Task: estimate the r²SCAN result for an O vacancy with added NH near the interface of amorphous HfO2 on amorphous In2O3 (2.0 Å into the amorphous HfO2 from interface 1) (remark: one site in one model; one charge is only metastable; the passivant doesn't stay bonded at the defect; includes a wider rearrangement of the stack; the same calculation in HSE06 missed its lab check).
Answer: transition level above valence band of amorphous In2O3 (+2/+1) 1.50 eV